DFT results

* orthorhombic digallium tetrachloride (GaCl2) (Pnna): r2SCAN+rVV10 elastic constant (C44) 4.2 GPa, elastic constant (C55) 5.7 GPa, elastic constant (C66) 10.7 GPa
* monoclinic Pt2CoLa8 (C2/m): DFT-r2SCAN elastic constant (C44) 18.9 GPa, elastic constant (C55) 16.5 GPa, elastic constant (C66) 10.9 GPa, elastic constant (C15) -4.6 GPa, elastic constant (C25) -3.4 GPa, elastic constant (C35) 1.2 GPa
* orthorhombic Sc2SbSe (Pmma): DFT-r2SCAN elastic constant (C44) 38.2 GPa, elastic constant (C55) 66.1 GPa, elastic constant (C66) 65.4 GPa
* orthorhombic Al4Pd2ScY (Amm2): DFT-r2SCAN elastic constant (C44) 46.0 GPa, elastic constant (C55) 67.1 GPa, elastic constant (C66) 95.4 GPa
* SmOs2B2 (Fddd): DFT-r2SCAN elastic constant (C11) 297 GPa, elastic constant (C12) 158 GPa, elastic constant (C13) 199 GPa, elastic constant (C22) 369 GPa, elastic constant (C23) 119 GPa, elastic constant (C33) 274 GPa
* Gd3Ru2Ge3 (Cmcm): DFT-r2SCAN elastic constant (C11) 178 GPa, elastic constant (C12) 81.2 GPa, elastic constant (C13) 61.3 GPa, elastic constant (C22) 147 GPa, elastic constant (C23) 54.0 GPa, elastic constant (C33) 198 GPa
* LuRuO4 (P21/c): DFT-r2SCAN (remark: elastically unstable) elastic constant (C46) 4.3 GPa
* monoclinic Sn2IrCa2 (C2/m): DFT-r2SCAN elastic constant (C44) 32.0 GPa, elastic constant (C55) 31.7 GPa, elastic constant (C66) 24.7 GPa, elastic constant (C15) 0.6 GPa, elastic constant (C25) 5.6 GPa, elastic constant (C35) 2.1 GPa